Simulation summary

DFT (PBEsol) gives a (001) film of HfZrSi₂ (film thickness ~12 Å, plane indexed on the ordered lattice, Nb replacing the outermost Zr atoms) a calculated energy gap of 0.00 eV. DFT (PBEsol) predicts that the (001) surface of Fe2N (space group Pbcn) (9.5 Å film) has a calculated energy gap of 0.00 eV. DFT (PBE) gives a neutral indium vacancy defect (Vac_{In}) (site 2 of 3) in ScInN₂ (space group Amm2) (24-atom cell, chemical potentials of the pure elements) a defect formation energy of 4.14 eV. DFT (PBE) gives the (100) surface of GaSn (space group I-4m2) (8.3 Å film) a surface formation energy of 0.41 J/m2.